(0 0 1)-oriented B31 NiSi surface, 8.4 Å thick film
functional: PBEsol
remark: doubtful: it includes the strain energy of another functional's geometry
specific surface energy: 2.20 J m-2

LiO (P-62m), neutral Li vacancy (site 1 of 2), 36-atom cell, Li-rich
functional: PBEsol
formation energy: 3.27 eV

Ca4In2N (I41/amd), Se substituting for N, 1 in 4
functional: PBEsol
DOS near EF (about ±0.4 eV): 0.300 states/eV per atom

orthorhombic CoNiSi4 (Pmmn), neutral nitrogen interstitial, vs. pure elements, 24 atoms/cell
functional: rSCAN
remark: doubtful: it includes the strain energy of another functional's geometry
formation energy: 1.79 eV